compound & case & functional & remark & change in adsorption energy from the clean surface (positive if weaker) [eV] \\
\hline
(CH3)2NNH2 adsorbed on Mo(110) precovered with 1.1 PhMe per nm² & 1.75 nm² cell & r2SCAN+rVV10//rev-vdW-DF2 & the same calculation in rev-vdW-DF2 missed its lab check on clean surfaces; the clean surface's cell may differ in width & 0.28 \\
Rh(Me-amd)(CO)2 adsorbed on Rh(111) precovered with 1.9 Me-amd per nm² & 1.57 nm² cell, Me-amd: N,N'-dimethylacetamidinate & rev-vdW-DF2 & this method missed its lab check on clean surfaces; a ligand is bound by another atom than usual; it binds differently on the clean surface & 0.20 \\
SiH2I adsorbed on Ni/Si-terminated NiSi(111) precovered with 1.9 dmap per nm² & 1.54 nm² cell, dmap: 1-dimethylamino-2-propoxide & rev-vdW-DF2 & this method missed its lab check on clean surfaces; the layer has a lower arrangement that the search missed; the clean surface's cell may differ in width & 0.00 \\
Zn(C2H5)2 adsorbed on Ir(111) precovered with 1.9 hfac per nm² & 1.61 nm² cell, hfac: hexafluoroacetylacetonate & RPBE//rev-vdW-DF2 & the same calculation in rev-vdW-DF2 missed its lab check on clean surfaces; an adsorbed state may be short-lived; it may split as it lands; the clean surface's cell may differ in width & 0.97 \\
Sc(MeCp)3 adsorbed on Al/Sc-terminated Al3Sc(111) precovered with 6.9 CH3 per nm² & periodic surface cell of 2.03 square nanometres & optB88-vdW//rev-vdW-DF2 & the same calculation in rev-vdW-DF2 missed its lab check on clean surfaces; it binds differently on the clean surface & 0.90 \\
atomic H adsorbed on Ru(10-15) precovered with 0.6 cymene per nm² & 1.69 nm² cell, cymene: p-cymene & rev-vdW-DF2 & this method missed its lab check on clean surfaces; the search may have missed a lower arrangement of the layer; the clean surface's cell may differ in width & -0.07 \\
AlI3 adsorbed on Al/Ni-terminated NiAl(110) precovered with 2.4 dmap per nm² & 1.64 nm² cell, dmap: 1-dimethylamino-2-propoxide & RPBE//rev-vdW-DF2 & the same calculation in rev-vdW-DF2 missed its lab check on clean surfaces; it may split as it lands; the layer has a lower arrangement that the search missed; the clean surface's cell may differ in width & 1.00 \\
Al(CH$_{3}$)$_{3}$ adsorbed on the Cl-precovered (7.8 nm⁻²), Al/Ir-terminated IrAl(110) surface & periodic surface cell of 1.02 square nanometres & RPBE//rev-vdW-DF2 & the same calculation in rev-vdW-DF2 missed its lab check on clean surfaces; the layer rearranges into a higher form than its reference, and a lower one may exist; it may split as it lands; a bond is so stretched that an adsorbate may be little more than its pieces; an adsorbed state may be short-lived; it binds differently on the clean surface & 1.14 \\
HBr adsorbed on Si-terminated Mo3Si(110) precovered with 7.4 Br per nm² & 1.35 nm² cell & rev-vdW-DF2 & this method missed its lab check on clean surfaces; an adsorbed state may be short-lived; it binds differently on the clean surface & 0.11 \\
Si2H6 adsorbed on Si-terminated CoSi2(111) precovered with 2.7 (Cp) per nm² & 1.49 nm² cell & rev-vdW-DF2 & this method missed its lab check on clean surfaces; the search may have missed a lower arrangement of the layer; the clean surface's cell may differ in width & -0.02 \\
Al(CH3CH(CH2)CH3)3 adsorbed on Al-terminated RuAl(100) precovered with 2.5 (Cp) per nm² & periodic surface cell of 1.61 square nanometres & rev-vdW-DF2 & this method missed its lab check on clean surfaces; it binds differently on the clean surface & 0.76 \\